With GGA-PBEsol, we obtain for CdS4SeZn4 (I-4m2, no. 119) a direction-averaged hole mass mh (harmonic mean) of 0.322 m_e, a Hill-averaged shear modulus GH of 28.82 GPa, an isotropic Young's modulus in the Voigt–Reuss–Hill (VRH) scheme of 76.30 GPa, a C11 of 118.5 GPa and a C12 of 36.11 GPa.
With SCAN+rVV10, we obtain for caesium azide (CsN3) (R-3m, no. 166) (remark: doubtful) a direction-averaged hole mass mh (harmonic mean) of 2.222 m_e.
Calculations on HgNa4Sb2 (R-3m, no. 166) with r²SCAN yield a direction-averaged hole mass mh (harmonic mean) of 0.576 m_e.
Calculations on Cs3IO (Pm-3m, no. 221) with DFT-LDA (remark: doubtful: the gap is so narrow that the bands may be inverted) yield a direction-averaged hole mass mh (harmonic mean) of 0.873 m_e.
With GGA-PBEsol, we obtain for Ba2Hf3S8 (C2/m, no. 12) (remark: doubtful) a direction-averaged hole mass mh (harmonic mean) of 1.435 m_e.
With r²SCAN, we obtain for Ca4PbSe4Te (I4/m, no. 87) a direction-averaged hole mass mh (harmonic mean) of 0.197 m_e.
With GGA-PBEsol, we obtain for Br5ClCs6 (P-62m, no. 189) (remark: doubtful) a direction-averaged hole mass mh (harmonic mean) of 1.807 m_e.
Calculations on Cs2Rb3KAt6 (Cm) with GGA-PBEsol yield a direction-averaged hole mass mh (harmonic mean) of 0.884 m_e, a Hill-averaged shear modulus GH of 4.44 GPa, an isotropic Young's modulus in the Voigt–Reuss–Hill (VRH) scheme of 11.58 GPa, a frequency of the highest optical mode at Γ in the computed cell of 98.12 1/cm, a mixing energy relative to CsK2At3 and CsRb2At3 in the P-3m1 structure of 0.760 meV per atom and a Hill-averaged Poisson ratio of 0.303.
Calculations on InN3ScY (Imm2, no. 44) with GGA-PBEsol (remark: doubtful) yield a direction-averaged hole mass mh (harmonic mean) of 0.620 m_e.
With rSCAN, we obtain for Hg4Mg2S5Se (Cm, no. 8) a direction-averaged hole mass mh (harmonic mean) of 0.274 m_e.
With OFR2, we obtain for lead polonide (PbPo) (F-43m, no. 216) (remark: doubtful: the gap is so narrow that the bands may be inverted) a direction-averaged hole mass mh (harmonic mean) of 0.344 m_e.
Calculations on SrSnSeTe (Pmm2) with DFT-LDA (remark: doubtful) yield a direction-averaged hole mass mh (harmonic mean) of 0.128 m_e.